SrPt4Zn8 (I4/mmm); r2SCAN; electronic density of states N(EF) with SO coupling: 0.36 per eV per atom
Y6GaSe3S2 (C2/m); r2SCAN; formation energy per atom: -1.94 eV per atom
C14H10N4O3 (P-1); r²SCAN+rVV10; n(C 2p) per atom summed over filled states: 2.7; centre of gravity of the occupied C 2p states with respect to the top of the valence band: -5.40 eV; n(H 1s) per atom summed over filled states: 0.6; centre of gravity of the occupied H 1s states with respect to the top of the valence band: -6.64 eV; n(O 2p) per atom summed over filled states: 4.5; centre of gravity of the occupied O 2p states with respect to the top of the valence band: -4.23 eV
ThAu₂Hg (Fm3̄m); r2SCAN; spectral position of the reflectivity minimum: 490 nm; reflectivity at the dip: 35 %
CaScAgSn (F4̄3m); HSE06; calculated bandgap: 0.00 eV
Mg6PdBi2 (P-62m); r2SCAN; main component Vzz of the EFG tensor at Pd: 8.00 ×10²¹ V/m²; asymmetry parameter η of the Pd EFG tensor: 0.00; Pd quadrupolar coupling magnitude: 128 MHz; position of the highest-frequency peak in the palladium NQR spectrum: 38.3 MHz; main component Vzz of the EFG tensor at Bi: 7.56 ×10²¹ V/m²; asymmetry parameter η of the Bi EFG tensor: 0.00
C₁₀H₁₄Cl₄N₄Zn (C2/c); r²SCAN+rVV10; dNN(N–H): 1.02 angstrom; dNN(C–H): 1.08 angstrom; dNN(C–N): 1.33 angstrom; dNN(H–Cl): 2.25 angstrom; dNN(Zn–Cl): 2.26 angstrom
La2CuMnSe5 (Cmc21); r2SCAN; density of states at the Fermi level: 0.49 per eV per atom
Tl8SeI3Cl3 (R-3m); r²SCAN+rVV10; main component Vzz of the EFG tensor at Se: -1.82 ×10²¹ V/m²; asymmetry parameter η of the Se EFG tensor: 0.00; main component Vzz of the EFG tensor at I: 9.22 ×10²¹ V/m²; asymmetry parameter η of the I EFG tensor: 0.16; I quadrupolar coupling magnitude: 153 MHz; position of the highest-frequency peak in the iodine NQR spectrum: 45.7 MHz
CrSnS₃ (P2₁/m); r²SCAN+rVV10; C11: 144 GPa; C12: 36.3 GPa; C13: 19.1 GPa; C22: 134 GPa; C23: 17.2 GPa; C33: 42.0 GPa
Pd3Cu (I4/mmm); r2SCAN; average Bader charge of Pd: -0.10 e; average Bader charge of Cu: 0.29 e
TaPd₁₅Sn₄ (P4/mmm); r2SCAN; perceptual lightness L*: 84; redness (a*): 0.00; CIELAB b* (+ yellow, − blue): 4; C* (CIELAB color): 4